Simulation summary

Crystal  Symmetry  Functional  Result
HfCu₂Cs₂Te₄  No. 21  r2SCAN  photon energy at which the absorption coefficient reaches 10 μm⁻¹ 2.152 eV; R(589 nm) 30.80 %; index of refraction n for 589 nm light 3.449; optical extinction coefficient at a wavelength of 589 nm 0.378; index of refraction n for 193 nm light 2.085; optical extinction coefficient at a wavelength of 193 nm 1.473
C2H6Cd  P21/c  M08-SO  calculated smallest direct gap 6.887 eV